With HSE06 on r²SCAN geometries, we obtain for a Zn atom (bonded to 4 O at 1.92 to 2.08 Å) in amorphous In-Zn oxide (In:Zn = 1:5) (defect-free, quenched sample 3) (remark: such values missed their lab check; a learned potential made the glass) a C_Q(⁶⁷Zn) of 22.3 MHz. Calculations on a Zn atom (bonded to 4 O; 2.77 Å from the defect) at an O vacancy holding one H (charge -1; as H on metal; the missing O was bonded to 1 Ga and 3 Zn; nearest metals Zn at 1.7 Å, Ga at 1.9 Å, Zn at 1.9 Å, Zn at 2.0 Å and Zn at 3.5 Å) in amorphous gallium zinc oxide with an atomic Ga:Zn ratio of 1:2 with DFT-r2SCAN (remark: such values missed their lab check; a learned potential made the glass; it may ionize in a larger cell; metals trap two of the electrons, and in HSE06 such forms are almost never as stable as charge +1) yield a C_Q(⁶⁷Zn) of 13.5 MHz and a quadrupole asymmetry parameter η of 0.23. With DFT-r2SCAN, we obtain for a Zn atom (bonded to 4 O; 2.77 Å from the defect) at an O vacancy with one H 4.0 Å away (charge -1; as H on metal; the missing O was bonded to 2 In and 2 Zn; the metals nearest to the vacant site are Ga at 1.6 Å, In at 1.6 Å, Zn at 2.1 Å, Ga at 3.2 Å and Zn at 3.4 Å) in In-Ga-Zn oxide (amorphous, 3:1:1 metal atomic ratio) (remark: such values missed their lab check; a learned potential made the glass; it may ionize in a larger cell; metals trap two of the electrons, and in HSE06 such forms are almost never as stable as charge +1) a C_Q(⁶⁷Zn) of 31.0 MHz and a quadrupole asymmetry parameter η of 0.87. Calculations on a Zn atom (bonded to 4 O; 3.92 Å from the defect) at interstitial H (charge +1; as a hydroxyl; nearest metals In at 2.5 Å, In at 2.6 Å, Ga at 2.6 Å, Zn at 2.7 Å and In at 2.7 Å) in amorphous In-Ga-Zn oxide (In:Ga:Zn = 2:1:3) with HSE06 on r²SCAN geometries (remark: such values missed their lab check; a learned potential made the glass) yield a C_Q(⁶⁷Zn) of 16.7 MHz. Calculations on a Zn atom (bonded to 4 O; 2.68 Å from the defect) at an O vacancy holding one H (charge -1; as H on metal; the missing O was bonded to 1 Ga and 3 Zn; nearest metals Ga at 1.8 Å, Zn at 2.6 Å, Zn at 2.6 Å, Zn at 2.7 Å and Ga at 2.8 Å) in amorphous gallium zinc oxide with an atomic Ga:Zn ratio of 1:1 with DFT-r2SCAN (remark: such values missed their lab check; a learned potential made the glass; metals trap two of the electrons; includes a lasting rearrangement of the glass) yield a C_Q(⁶⁷Zn) of 30.7 MHz and a quadrupole asymmetry parameter η of 0.68. Calculations on a Zn atom (bonded to 4 O; 3.14 Å from the defect) at an O vacancy (charge 0; the missing O was bonded to 2 In and 1 Ga; nearest metals Ga at 1.4 Å, In at 2.0 Å, In at 2.0 Å, Ga at 3.1 Å and Zn at 3.1 Å) in a-InGaZnO4 (low density, 4.75 g/cc) with LAK on r²SCAN geometries (remark: such values missed their lab check; a learned potential made the glass) yield a C_Q(⁶⁷Zn) of 26.9 MHz. With HSE06 on r²SCAN geometries, we obtain for a Zn atom (bonded to 5 O; to 4 O without the defect; 2.40 Å from the defect) at interstitial H (charge +1; as a hydroxyl; nearest metals Ga at 2.3 Å, Zn at 2.4 Å, Ga at 2.5 Å, Ga at 2.5 Å and Zn at 2.6 Å) in amorphous gallium zinc oxide with an atomic Ga:Zn ratio of 2:1 (remark: such values missed their lab check; a learned potential made the glass) a C_Q(⁶⁷Zn) of -30.0 MHz. With DFT-r2SCAN, we obtain for a Zn atom (bonded to 4 O; 3.59 Å from the defect) at interstitial H (charge -1; as H on metal; nearest metals Zn at 1.7 Å, Zn at 1.7 Å, Zn at 2.2 Å, Zn at 2.8 Å and Zn at 3.4 Å) in amorphous gallium zinc oxide with an atomic Ga:Zn ratio of 1:5 (remark: such values missed their lab check; a learned potential made the glass; usually not the lowest form at this charge; the sign means little, as η is near 1) a C_Q(⁶⁷Zn) of -7.2 MHz and a quadrupole asymmetry parameter η of 0.94. With LAK on r²SCAN geometries, we obtain for a Zn atom (with a share of the trapped electrons; neighbours O at 1.93 and 1.98 Å; nearest metal Zn at 2.47 Å; 1.63 Å from the defect) at an O vacancy with one H 4.2 Å away (charge -1; as H on metal; the missing O was bonded to 1 Ga and 3 Zn; the metals nearest to the vacant site are Zn at 1.4 Å, Zn at 1.4 Å, Zn at 1.6 Å, Zn at 3.4 Å and Zn at 3.4 Å) in In-Ga-Zn oxide (amorphous, 1:3:6 metal atomic ratio) (remark: such values missed their lab check; a learned potential made the glass; metals trap two of the electrons, and in HSE06 such forms are almost never as stable as charge +1) a C_Q(⁶⁷Zn) of 45.3 MHz and a quadrupole asymmetry parameter η of 0.35. Calculations on a Zn atom (neighbours O at 1.98, 2.00 and 2.03 Å; H at 1.59 Å; nearest metal Zn at 2.92 Å; 1.59 Å from the defect) at an O vacancy holding one H (charge -1; as H on metal; the missing O was bonded to 1 In and 3 Zn; nearest metals In at 1.7 Å, Zn at 1.9 Å, Zn at 2.0 Å, Zn at 2.2 Å and Zn at 3.1 Å) in amorphous In-Zn oxide (In:Zn = 1:3) with HSE06 on r²SCAN geometries (remark: such values missed their lab check; a learned potential made the glass; it may ionize in a larger cell; metals trap two of the electrons, and in HSE06 such forms are almost never as stable as charge +1; the sign means little, as η is near 1) yield a C_Q(⁶⁷Zn) of 16.8 MHz and a quadrupole asymmetry parameter η of 0.97. Calculations on a Zn atom (bonded to 4 O at 1.87 to 2.11 Å) in amorphous indium zinc oxide with an atomic In:Zn ratio of 1:1 (defect-free, quenched sample 7) with DFT-r2SCAN (remark: such values missed their lab check; a learned potential made the glass) yield a C_Q(⁶⁷Zn) of 36.0 MHz and a quadrupole asymmetry parameter η of 0.63. With LAK on r²SCAN geometries, we obtain for a Zn atom (bonded to 5 O; 2.46 Å from the defect) at interstitial H (charge +1; as a hydroxyl; nearest metals Ga at 2.2 Å, Ga at 2.4 Å, Zn at 2.5 Å, In at 3.0 Å and In at 3.0 Å) in amorphous In-Ga-Zn oxide (In:Ga:Zn = 3:2:1) (remark: such values missed their lab check; a learned potential made the glass) a C_Q(⁶⁷Zn) of -11.2 MHz. Calculations on a Zn atom (bonded to 4 O; 2.83 Å from the defect) at interstitial H (charge -1; as a hydroxyl; nearest metals Zn at 2.5 Å, Zn at 2.7 Å, In at 2.8 Å, Zn at 2.8 Å and In at 3.1 Å) in amorphous indium zinc oxide with an atomic In:Zn ratio of 1:2 with HSE06 on r²SCAN geometries (remark: such values missed their lab check; a learned potential made the glass; it may ionize in a larger cell; metals trap two of the electrons, and in HSE06 such forms are almost never as stable as charge +1; includes a lasting rearrangement of the glass) yield a C_Q(⁶⁷Zn) of -26.1 MHz. Calculations on a Zn atom (bonded to 5 O; 3.94 Å from the defect) at an O vacancy (charge 0; the missing O was bonded to 1 Ga and 2 Zn; nearest metals Ga at 1.5 Å, Zn at 1.7 Å, Zn at 2.2 Å, Zn at 3.1 Å and Zn at 3.2 Å) in In-Ga-Zn oxide (amorphous, 1:1:4 metal atomic ratio) with DFT-r2SCAN (remark: such values missed their lab check; a learned potential made the glass) yield a C_Q(⁶⁷Zn) of -27.8 MHz and a quadrupole asymmetry parameter η of 0.19. With LAK on r²SCAN geometries, we obtain for a Zn atom (bonded to 3 O and 1 H; to 4 O without the defect; 1.88 Å from the defect) at an O vacancy with one H 3.4 Å away (charge -1; as H on metal; the missing O was bonded to 1 Ga and 3 Zn; the metals nearest to the vacant site are Zn at 1.5 Å, Ga at 1.6 Å, Zn at 2.8 Å, Zn at 3.3 Å and Zn at 3.4 Å) in In-Ga-Zn oxide (amorphous, 1:1:2 metal atomic ratio) (remark: such values missed their lab check; a learned potential made the glass; metals trap two of the electrons, and in HSE06 such forms are almost never as stable as charge +1) a C_Q(⁶⁷Zn) of 35.1 MHz. Calculations on a Zn atom (bonded to 4 O; 3.99 Å from the defect) at an O vacancy (charge 0; the missing O was bonded to 1 In, 1 Ga and 2 Zn; nearest metals In at 1.5 Å, Zn at 1.8 Å, Ga at 2.0 Å, Zn at 2.5 Å and Ga at 3.6 Å) in In-Ga-Zn oxide (amorphous, 1:3:2 metal atomic ratio) with DFT-r2SCAN (remark: such values missed their lab check; a learned potential made the glass) yield a C_Q(⁶⁷Zn) of 25.8 MHz and a quadrupole asymmetry parameter η of 0.46. With LAK on r²SCAN geometries, we obtain for a Zn atom (bonded to 4 O; 2.25 Å from the defect) at an O vacancy holding two H (charge 0; as two H on metals; the missing O was bonded to 1 In, 1 Ga and 1 Zn; nearest metals Zn at 2.1 Å, Ga at 2.2 Å, In at 2.6 Å, Ga at 2.8 Å and Zn at 3.1 Å) in In-Ga-Zn oxide (amorphous, 1:4:1 metal atomic ratio) (remark: such values missed their lab check; a learned potential made the glass) a C_Q(⁶⁷Zn) of 14.1 MHz. With LAK on r²SCAN geometries, we obtain for a Zn atom (bonded to 4 O; 3.74 Å from the defect) (the lower in coupling of 2 such) at interstitial H (charge -1; as a hydroxyl; nearest metals Zn at 2.5 Å, Zn at 2.6 Å, Ga at 2.7 Å, In at 2.7 Å and In at 2.8 Å) in In-Ga-Zn oxide (amorphous, 5:1:6 metal atomic ratio) (remark: such values missed their lab check; a learned potential made the glass; it may ionize in a larger cell; metals trap two of the electrons, and in HSE06 such forms are almost never as stable as charge +1; includes a lasting rearrangement of the glass; the sign means little, as η is near 1) a C_Q(⁶⁷Zn) of 25.1 MHz. With DFT-r2SCAN, we obtain for a Zn atom (bonded to 4 O; 3.16 Å from the defect) at interstitial H (charge +1; as a hydroxyl; nearest metals Zn at 2.4 Å, Zn at 2.5 Å, Zn at 2.5 Å, In at 2.8 Å and Zn at 2.9 Å) in amorphous indium zinc oxide with an atomic In:Zn ratio of 2:1 (remark: such values missed their lab check; a learned potential made the glass) a C_Q(⁶⁷Zn) of 25.6 MHz and a quadrupole asymmetry parameter η of 0.20.